Simulation summary

Formula; Case; Theory; Remark; Ir 4f7/2 core-level binding energy relative to E_F (calibrated against one experimental peak) [eV]; ΔBE(Ir 4f7/2) vs. the substrate peak [eV]; Ir 4f7/2 initial-state shift vs. the substrate line [eV]; Core-hole screening contribution to the Ir 4f7/2 BE shift relative to the substrate signal [eV]
Ir(111), with a quarter layer of O in fcc hollows (2×2); "surface Ir atom (bonded to 9 Ir, and to Cl of the adsorbate; 1.2 Å below the adsorbate-free surface's top heavy atom) beside reacted SiMe3Cl (split into C3H9Si (on O) and Cl (on Ir)), coverage 0.98 per nm²"; r²SCAN ΔSCF on r²SCAN+rVV10 geometries; "its lab check passed, but had no case like this; other products may be lower"; 60.56; -0.25; -0.29; 0.04